Calculated properties

## rhombohedral Ag2O6SbTa (R-3, no. 148)
MACE-MPA-0 (machine-learned potential) results
remark: doubtful: the cell and its end members may not have kept one structure
E_mix (ref. AgTaO3 and AgSbO3, both R-3c): -6.339 meV atom⁻¹